DFT results

compound & space group & method & remark & ΔH$_{f}$ [eV/atom] & experiment \\
\hline
Ta$_{2}$WGe$_{6}$ & C222 & DFT-PBEsol & - & -0.20 & - \\
PdAu2In6 & Immm & DFT-PBEsol & - & -0.31 & - \\
Rb$_{2}$NaHgF$_{6}$ & I4/m & DFT-r2SCAN & - & -2.33 & - \\
SnIrPtO$_{6}$ & Cm & r2SCAN+D3(BJ) & - & -0.97 & - \\
Co$_{2}$Pt$_{2}$Ni$_{3}$ & R$\bar{3}$m & PET-OMat-S (machine-learned potential) & - & 0.02 & - \\
PtPdIn & C2/m & BLYP & doubtful: it includes the strain energy of another functional's geometry & -0.30 & - \\
Ba$_{2}$PtCuZn$_{6}$ & R$\bar{3}$m & r2SCAN+SOC & doubtful: it includes the strain energy of another functional's geometry & -0.34 & - \\
Ti$_{4}$NbGe$_{3}$ & I4/mcm & rev-vdW-DF2 & doubtful: it includes the strain energy of another functional's geometry & -0.59 & - \\
SrAg$_{2}$SbAs & P4/nmm & DFT-r2SCAN & - & -0.49 & - \\
AgTaSe$_{3}$ & Cmcm & DFT-PBEsol & - & -0.54 & - \\
YZr$_{5}$In$_{6}$ & Immm & optPBE-vdW & doubtful: it includes the strain energy of another functional's geometry & -0.31 & - \\
Sc6FeSe2 & P-62m & DFT-PBEsol & - & -0.81 & - \\
Hf$_{2}$Zr$_{3}$NbN$_{6}$ & P4mm & DFT-PBEsol & - & -1.85 & - \\
MoRh$_{4}$ & I4/m & optB86b-vdW & doubtful: it includes the strain energy of another functional's geometry & -0.14 & - \\
Y$_{3}$Ga$_{2}$SnGe & Cm & BEEF-vdW & - & -0.68 & - \\
Sc$_{2}$Hf$_{3}$ZrZn$_{6}$ & I4mm & DFT-HSE06 & - & -0.27 & - \\
Pt$_{4}$AlGa & Pmc2$_{1}$ & DFT-r2SCAN & - & -0.67 & - \\
TaNbWMo & F$\bar{4}$3m & DFT-r2SCAN & - & -0.11 & - \\
rock-salt BaO & - & r2SCAN+D3(BJ) & - & -2.87 & formation enthalpy -133.4 kcal/mol, or -2.892 eV/atom (rock-salt, 298 K) \\
PdZrSb2 & P4/nmm & DFT-r2SCAN & - & -0.60 & - \\
Ba$_{4}$Ru$_{3}$O$_{10}$ & Cmce & WC & doubtful: it includes the strain energy of another functional's geometry & -2.22 & - \\
InCu$_{7}$O$_{4}$ & C2/m & DFT-r2SCAN & doubtful & -0.51 & - \\
Ni3Te2Se4 & C2/m & r2SCAN+rVV10 & doubtful: it includes the strain energy of another functional's geometry & -0.28 & - \\
AgInBi & Immm & r2SCAN+D4 & - & 0.07 & - \\
Hf4ZnInC2 & P-6m2 & DFT-HSE06 & doubtful: it includes the strain energy of another functional's geometry & -0.71 & - \\
CdHg$_{2}$Te$_{3}$ & F222 & DFT-r2SCAN & - & -0.07 & - \\
Sc$_{4}$CSe$_{2}$S & Cmmm & DFT (LDA) & - & -1.63 & - \\
BaZrO$_{3}$ & I4/mcm & DFT (LDA) & doubtful: it includes the strain energy of another functional's geometry & -3.79 & BaZrO3 (Pm-3m): formation enthalpy -423.2 kcal/mol (298 K) \\
W$_{6}$P$_{5}$N & P$\bar{6}$2m & vdW-DF2 & doubtful: it includes the strain energy of another functional's geometry & 0.01 & - \\
Zr$_{6}$VSb$_{2}$ & P$\bar{6}$2m & DFT-PBEsol & - & -0.48 & - \\
Sc$_{4}$Zn$_{3}$Al & R$\bar{3}$m & DFT-HSE06 & doubtful: it includes the strain energy of another functional's geometry & -0.43 & - \\
Hf3Ti3VN7 & R3m & r2SCAN+D3(BJ)-ATM+SOC & doubtful: it includes the strain energy of another functional's geometry & -1.82 & - \\